bare gold (111) substrate, band of the symmetric C-H stretch of CH3 bonded to N (2 modes per cell) at the reacting site after the step SiMe3(NMe2) → SiMe3* + NMe2*, simulation cell of 1.2 nm² / PBEsol (remark: such values missed their lab check in r2SCAN+rVV10; the real surface's full reconstruction is left out; the product may have lower forms) / intensity-weighted average harmonic wavenumber 2828 cm^-1
HCOOH* dissociation to CHOH* and O* on Ru(0001) with 1.9 preadsorbed methylcyclopentadienyl groups per nm², A = 1.59 nm² / harmonic transition-state theory on r²SCAN+rVV10//rev-vdW-DF2 (remark: the same calculation in rev-vdW-DF2 missed its lab check on clean surfaces' barriers; an adsorbed state may be short-lived) / log10 kb (s⁻¹ per site, unit coverages) at 300 °C 0.8
HfSi2 in Cmcm, C49 (axes c < a < b), relaxed uniaxial tension in the [001] direction / r²SCAN (remark: past the first instability in r2SCAN) / length of the most stretched Si–Si bond at 12.5% tensile strain 2.501 Å / length of the most stretched Si–Si bond at 15% tensile strain 2.528 Å / length of the most stretched Si–Si bond at 17.5% tensile strain 2.562 Å / length of the most stretched Si–Si bond at 20% tensile strain 2.601 Å / length of the most stretched Si–Si bond at 22.5% tensile strain 2.645 Å / length of the most stretched Si–Si bond at 25% tensile strain 2.702 Å
amorphous Si2N2O, reaction Si-N + HCl → Si-Cl + H-N of one molecule with one Si-N bond, lowest found in a search over such bonds / PBE0-D3(BJ) on r²SCAN+rVV10 geometries (remark: barely checked against measurements; a learned potential made the glass; probably about 0.2 eV too low, to judge by coupled cluster on molecules; the molecule may have easier ways to react; the attacked bond doesn't fully break) / energy of the transition state with respect to the separated reactants (free molecule and glass) 0.34 eV
bare w-ZnO(10-10), ordered monolayer of the carboxylic acid C12H25NO2 (R-COOH → RCOO* + H*, R = 11-aminoundecyl, H* on a surface anion), surface density 3.98 molecules per nm², 2 in each cell / BEEF-vdW on rev-vdW-DF2 geometries (remark: this kind of calculation missed its lab check; such changes were mostly too negative) / WF shift vs. uncoated substrate (flat-band vacuum-level step) -1.70 eV
amorphous In-Zn-O with In:Zn = 1:3, In atom (bonded to 5 O; 3.64 Å from the defect) at an O vacancy holding two H (charge 0; as two H on metals; the missing O was bonded to 4 Zn; nearest metals Zn at 1.7 Å, Zn at 2.0 Å, Zn at 2.5 Å, Zn at 3.1 Å and Zn at 3.4 Å) / HSE06 on r²SCAN geometries (remark: such values missed their lab check, which had only other elements; a learned potential made the glass; includes a lasting rearrangement of the glass) / nuclear quadrupole interaction constant C_Q(¹¹⁵In) -121 MHz
gaseous TiPh(OMe)3, name: trimethoxo(phenyl)titanium / binary-encounter-Bethe (BEB) theory on G0W0 levels//ωB97X-D3(BJ) (remark: not checked against measurements) / total ionisation cross section σ_ion for 10 eV electrons 0.576 Å² / total ionisation cross section σ_ion for 12 eV electrons 2.13 Å² / total ionisation cross section σ_ion for 15 eV electrons 5.55 Å² / total ionisation cross section σ_ion for 20 eV electrons 12.6 Å² / total ionisation cross section σ_ion for 30 eV electrons 22.8 Å² / total ionisation cross section σ_ion for 50 eV electrons 31.3 Å²
unsupported 6-cation-layer Hf0.5Zr0.5O2 (111) slab cleaved from the monoclinic P21/c phase, Hf and Zr in alternate planes, bare, doped with 1 Si for Hf per 49 Å² cell, dopants in the second cation layer / r²SCAN+rVV10 (remark: this method missed its lab check) / silicon segregation energy ΔE_seg (zero at the film center, negative = more stable) -0.605 eV per Si
gas-phase dissociation GeH2(NMe2)2 → GeH2(NMe2) + NMe2 / CCSD(T)//ωB97X-D3(BJ) (remark: not checked against measurements) / energy required to break the bond at T = 0 K 3.10 eV
HfZrO4 in Pc, substitutional Ga on the Hf site next to substitutional W on the Hf site, polar orthorhombic phase, Hf and Zr in alternate (001) planes, charge -2, spin 3/2, about C1 symmetry, nucleus: O with 1 Hf at 2.03 Å and 2 Zr at 2.03 to 2.15 Å, 2.86 Å from the atom with the most spin / r²SCAN on HSE06 geometries (remark: in a test radical the isotropic part was over 25% off the all-electron value) / ¹⁷O isotropic hyperfine coupling constant -9.01 MHz / ¹⁷O anisotropic HFCC A_aniso (A∥ = A_iso + 2A_aniso) -0.96 MHz
surface-hydroxylated (0001) α-Al2O3 (areal density of bridging OH = 15.3 nm⁻²), C atom (in a molecule with no bond to the surface; bonded to H, 2 C and Ru; one of 10 alike) of intact adsorbed RuCp2, surface coverage 0.73 nm⁻² / r²SCAN ΔSCF on r²SCAN+rVV10 geometries (remark: its lab check passed, but had no case like this) / BE(C 1s) relative to E_vac of the surface prior to adsorption (single-line experimental calibration) 289.22 eV
monoclinic HfO2 in P21/c, Sn on Hf's site next to interstitial Li, net spin 0 μB at charge +1 and 1 μB at charge 0 / HSE06 (remark: one charge is never the lowest (negative U); from an extrapolated curve; such barriers missed their lab check, and real ones can be far lower) / Eb,n (classical, CC diagram, q = +1 before capture) 0.00 eV / electron capture barrier from Marcus theory (initial charge state +1) 0.00 eV
CH3N(CH)CHC(CH2)O on a NiSi(010) surface terminated by both Ni and Si atoms (indexed with b < a < c) / rev-vdW-DF2 / minimum adsorbate–surface C–Si distance 1.86 Å / minimum adsorbate–surface C–Ni distance 2.19 Å / minimum adsorbate–surface O–Si distance 1.73 Å / r_max(C–N), adsorbate-internal bonds 1.46 Å / longest C-C bond length in the adsorbate 1.47 Å / C-O bond length of the adsorbed species 1.33 Å
C in Fd-3m, substitutional O next to substitutional S, Cs-symmetric defect, net charge +1 / HSE06 at r²SCAN's lattice / mean separation of the defect's oxygen atom from 2 neighbouring carbon atoms 1.386 Å / mean separation of the defect's sulfur atom from 3 neighbouring carbon atoms 1.691 Å
Si dangling bond (backed by one Ge, one O and one Si) with Sb in place of the Si near the interface of HfO2/SiO2 on Si0.5Ge0.5(001) strained to Si, 0.6 Å into Si0.5Ge0.5 from interface 1 (top (001) face of Si0.5Ge0.5, in contact with SiO2) / TASK (remark: one site in one model; shallow levels aren't counted) / stable charge state at the VBM of Si0.5Ge0.5 0.00 e / stable charge state at the CBM of Si0.5Ge0.5 -1 e
a-SiCN:H with 21 at.% H (modeled as Si46N32C26H28), one Xe atom, at one cell's bottleneck, in a ring of 11 Si, 4 C and 7 N atoms, centred 1.66 Å from the nearest atom of the undisturbed glass, closest contact Xe to H 2.37 Å, at the transition state / r²SCAN+rVV10 (remark: the glass is a bond-switching model; counted from a lower form of the glass) / Xe Bader charge 0.04 e / greatest distance moved by any atom of the glass 1.73 Å / glass-network distortion energy ΔE_dist 1.35 eV
intermediate in the aqueous oxidation of the Si-H bond of Si(SiH3)F2-H (a cluster model of silicon) by H2O2 with NH3, 3 further explicit waters, etchant at 1 mol/L, its parts already together, multistep oxidation; at this point: adduct / B3LYP-D4/C-PCM / distance between the central Si and the leaving H 1.482 Å / new-bond length d(Si–O) 1.799 Å / new bond–leaving group bond angle 92 °
oxygen interstitial near the heterointerface of an amorphous HfO2 film on amorphous Al2O3, 3.2 Å into amorphous HfO2 from interface 2, bonded to 1 Al + 1 Hf + 1 O at charge +2 and to 1 Al + 2 Hf at charge -2 / HSE06 (remark: one site in one model) / M_tot (spin) for charge state -1 1 μ_B / shortest bond distance from the O atom, to a neighbouring Hf, charge state -1 2.118 Å / IAO charge of the O atom, charge state -1 -0.47 e / largest Hirshfeld-projected spin on any one atom, an O atom, charge state -1 0.75 μ_B
hexagonal La2O3 in P-3m1, Al on La's site next to Ge on La's site, charge 0, spin 1/2, about C1 symmetry, nucleus: La with 7 O at 2.38 to 2.80 Å, 5.42 Å from the atom with the most spin / r²SCAN on HSE06 geometries (remark: this charge is never the stable one; the isotropic part lacks core polarization) / isotropic part of the ¹³⁹La hyperfine tensor 21.5 MHz / b(¹³⁹La) (A∥ = a_iso + 2b) 2.77 MHz
Si2H6* on Si-terminated TaSi2(10-12) precovered by CH3O* at 7.9 nm⁻², A = 1.53 nm² / rev-vdW-DF2 (remark: the surface itself rearranges; the layer rearranges into a lower form than its reference; an adsorbed state may be short-lived; it may split as it lands; the layer has a lower arrangement that the search missed; the search may have missed a lower arrangement of the layer; may include a further rebuilding of the surface) / net Bader charge of the adsorbate 0.01 e / change in work function due to adsorption 0.07 eV / maximum harmonic vibrational wavenumber of the adsorbate 2173 cm^-1
transition state of the gas-phase protolysis Ru(MeCp)2 + CH3OH → Ru(CH3O)(MeCp) + MeCpH, singlet path; MeCpH: 1-methylcyclopentadiene / ωB97X-D3(BJ) / bond-forming H···C distance 1.28 Å / H–C Mayer bond order (forming bond) 0.61
monoclinic ZrO2 in P21/c, interstitial N, net spin 1 μB at charge 0 and 0 μB at charge -1, in a metastable form at charge 0 / r²SCAN (remark: one charge is never the lowest (negative U); such barriers missed their lab check, and real ones can be far lower) / Eb,n (classical, CC diagram, q = 0 before capture) 0.26 eV / electron capture barrier from Marcus theory (initial charge state 0) 0.19 eV
interfacial Zn in the Ru(0001)/two-layer graphene coincidence supercell, one solute atom per 0.82 nm², matched at 13:16 surface cells, rotated by 13.9°, graphene strained by -1% and -1% / r²SCAN+rVV10 (remark: the same calculation in r2SCAN missed its lab check; an idealized interface, with no sites tried inside the graphene) / Rice-Wang strengthening energy η per solute atom (η < 0 for embrittlement, solute on the graphene side after separation) 2.19 eV / ΔW_sep per area, solute on the graphene fracture surface 0.43 J/m2
H_i in the interfacial region of GeO2 on Ge(111), depth 6.2 Å in Ge (interface 1), bonded to 2 Ge in charge state +1 and to 1 Ge in charge state -1 / HSE06 (remark: one site in one model; a metastable level; this method missed its lab check) / 0/-1 trap level above the valence band edge of amorphous GeO2 3.38 eV / EC − Et (0/-1, a-GeO2) 1.81 eV
otherwise clean (110)-oriented GaAs surface, reaction Cl* + H* → HCl(g) (recombinative desorption) at two bonded surface atoms (Ga-Cl and As-H), surface supercell of 1.35 nm² / RPBE//r²SCAN+rVV10 (remark: r2SCAN+rVV10 missed its lab check on barriers) / activation barrier 1.27 eV / reverse barrier height with respect to the products in their adsorbed state 0.46 eV
reaction MoCp2Cl2* → Mo(cyclo[CCHCHCHCH])CpCl2* + H* on Mo(110) precovered with 5.7 CH3 per nm², A = 1.75 nm² / RPBE//rev-vdW-DF2 / ΔETS relative to the clean surface (gas-phase reference for both) 2.07 eV
beta-Si3N4 in P63/m, Hg on Si's site, charge -1, spin 1/2, about Cs symmetry, nucleus: Si with 4 N at 1.66 to 1.75 Å, 4.17 Å from the atom with the most spin, mean of 2 alike / r²SCAN on HSE06 geometries (remark: the isotropic part lacks core polarization) / ²⁹Si isotropic hyperfine coupling constant 3.09 MHz / ²⁹Si dipolar hyperfine coupling T (A∥ = a_iso + 2T) -0.64 MHz
Ge(100)-(2×1) with each dimer carrying OH on one atom and H on the other, OH always on the same side of the row, reaction O-H* + ZnEt2 → O-ZnEt* + C2H6 (first ligand exchange), surface supercell of 1.28 nm² / rev-vdW-DF2//r²SCAN+rVV10 (remark: r2SCAN+rVV10 missed its lab check on barriers) / ΔE‡ (from the adsorbed state) 0.74 eV / ΔE‡ measured from the infinitely separated reactants 0.08 eV / reverse barrier height with respect to the products in their adsorbed state 1.51 eV / overall barrier height, largest energy difference between any state and a later, higher one, counting desorption 0.74 eV
SiO2(101) (α-cristobalite, single SiOH: 4.9 nm⁻²), O atom (in C5H15N2O3Sn; bonded to 2 O) of the adsorbed product of the step O-SnMe(NMe2)2* + O3 → O-Sn(NMe2)2(OOOMe)* (earlier: SnMe(NMe2)3 binds at O-H and loses NMe2 as HNMe2), surface coverage 0.61 nm⁻² / r²SCAN ΔSCF on r²SCAN+rVV10 geometries (remark: its lab check passed, but had no case like this; the product may have lower forms) / ΔBE_initial(O 1s) vs. substrate peak 3.21 eV
the reaction H2* + Br* → HBr* + H* on Si-terminated ZrSi2(021) (axes c < a < b) / rev-vdW-DF2 / r‡(H–H), breaking bond 0.91 Å / H-Br bond length in the transition state (forming bond) 1.82 Å / magnitude of the TS imaginary frequency with the slab atoms held fixed 49 cm^-1 / Bader charge on the adsorbate in the transition state (net) -0.65 e / ZPE correction to the forward barrier -0.08 eV
clean W(110) surface after addition of 7.1 Cl/nm², recoil ejection of W from the surface, θ = 0° kick along the outward normal to W, anchored by 10 W-W and 2 W-Cl bonds, 1.93 Å below the highest atom, 0.85 nm² cell, 0 K / r²SCAN+rVV10 on r²SCAN geometries (remark: the same calculation in r2SCAN missed its lab check on differences between elements' cohesive energies; the free atom's calculated spin isn't the real one's) / neutral W removal energy at frozen geometry 9.64 eV
amorphous In-Ga-O with In:Ga = 1:2, O atom (bonded to 1 In and 2 Ga; 2.57 Å from the defect) at interstitial H (charge -1; as a hydroxyl; nearest metals Ga at 2.5 Å, In at 2.7 Å, Ga at 3.1 Å, In at 3.2 Å and Ga at 3.2 Å) / r²SCAN (remark: not checked against measurements; a learned potential made the glass; the structure isn't a minimum in HSE06; metals trap two of the electrons, and in HSE06 such forms are almost never as stable as charge +1; includes a lasting rearrangement of the glass; without the cell's charged background, about 0.2 eV higher per unit of positive charge; with the core hole its sign may differ) / initial-state chemical shift of the O 1s binding energy from its mean in the defect-free film -0.43 eV / O 1s BE shift (initial state only, same atom, defective minus pristine) -0.28 eV